{"compound": "HfPt/amorphous silica", "method": "r²SCAN with HSE06 band edges", "remark": "a learned potential made the glass; doubtful", "hole barrier [eV]": 5.23}
{"compound": "Ca(111) on Nb-ended Nb2AlC(0001) (211 MAX structure)", "method": "r²SCAN+rVV10", "work of separation [J/m²]": 2.20, "work of adhesion (at most twice the metal's surface energy) [J/m²]": 1.12, "contact angle [degrees]": 0, "spacing [Å]": 2.86}
{"compound": "YHfZr7Al3", "space_group": "Amm2, orthorhombic", "method": "r2SCAN meta-GGA", "magnetic moment [μB/atom]": 0.00}
{"compound": "AlxGa1−xN (x = 0.8125)/gallium nitride heterojunction (substrate: GaN(0001))", "method": "HSE06 + SOC", "remark": "this method failed a lab check: barrier for holes", "hole barrier from the first layer into the second [eV]": -0.427}